First-principles data

## hexagonal Ti₆ZnSb₂ (P6̄2m)
PET-OMAD-S (machine-learned potential) results
elastic modulus C44: 71.46 GPa
isotropic Poisson ratio (VRH): 0.291
longitudinal sound velocity vl (polycrystalline): 5.518 km s⁻¹
aggregate shear-wave velocity VS: 2.995 km s⁻¹
Debye temperature from elastic constants: 383.5 K

## tetragonal Li₃PS₄ (I4̄2m)
MACE-MPA-0 (machine-learned potential) results
average volume per atom: 20 A^3/atom

## BaPd3Ga2 (P6/mmm)
r2SCAN results
electronic DOS in a window of about ±0.2 eV centered on the Fermi energy: 0.264 states/eV per atom
isotropically averaged Drude plasma energy: 4.737 eV
ħω_p,ab: 2.454 eV
Drude plasma frequency for light polarized along c: 7.435 eV
orientation-averaged ρλ product: 21.46 10⁻¹⁶ Ω m²
basal-plane ρλ: 60.29 10⁻¹⁶ Ω m²

## rhombohedral ordered AlAs₀.₄Sb₀.₆ (R3m)
PBEsol results
lowest ω_opt(Γ) (< 0 if imaginary): 38.84 cm⁻¹
average lattice thermal conductivity at 300 K: 26.54 W/m-K
basal-plane (⊥ c) lattice thermal conductivity at T = 300 K: 30.02 W/m-K
isotopically pure lattice thermal conductivity κ_pure at 300 K, averaged over x, y and z: 26.91 W/m-K

## orthorhombic WPt₂Ni (Pmmm)
SOGGA results
aggregate shear-wave velocity VS: 2.779 km s⁻¹
Debye temperature from elastic constants: 384.8 K

## monoclinic IrRhPt₄Al₄ (C2/m)
HSE06 results
average volume per atom: 15 A^3/atom

## orthorhombic KSrI₃ (Cmcm), under an applied pressure of 2 GPa
r2SCAN results
lowest ω_opt(Γ) (< 0 if imaginary): 22.11 cm⁻¹
mean high-frequency relative permittivity: 3.400
long-wavelength index of refraction (isotropic average): 1.844

## tetragonal Zn₂OS (I4̄2d)
LDA results
average electron effective mass: 0.15 m_e

## tetragonal NiCuTe (P4/nmm)
PBEsol results
formation energy per atom: -0.1 eV/atom

## MgHgSe2 (Pmn21)
HSE06 results
calculated energy gap: 1.4 eV

## BaZn2AlGe (Imm2)
HSE06 results
remark: doubtful: it includes the strain energy of another functional's geometry
formation energy per atom: -0.4 eV/atom

## CaSn3Se4 (Pm-3m)
PET-OMAD-S (machine-learned potential) results
average volume per atom: 26 A^3/atom

## pseudobrookite-type Al₂TiO₅, uniaxially strained by +2% along [001]
r2SCAN results
lowest ω_opt(Γ) (< 0 if imaginary): 137.1 cm⁻¹
mean high-frequency relative permittivity: 3.853
long-wavelength index of refraction (isotropic average): 1.963
measured: unstrained Al2TiO5 (orthorhombic, Cmcm): refractive index = 1.98 (at 589 nm, least principal value)

## monoclinic ordered AgIn₀.₅Ga₀.₅SeTe (C2), biaxially strained by +1% in the (001) plane
r2SCAN+rVV10 results
ΔE vs. the undeformed cell: 1.335 meV atom⁻¹
average in-plane stress (tensile positive): 0.744 GPa

## tetragonal Ba₂SrRuO₆ (I4/m), biaxially strained by -0.5% in the (001) plane
r2SCAN results
remark: not the ground state
lowest ω_opt(Γ) (< 0 if imaginary): 55.06 cm⁻¹

## orthorhombic TaCuAl (Imma)
HSE06 results
lowest ω_opt(Γ) (< 0 if imaginary): 116.7 cm⁻¹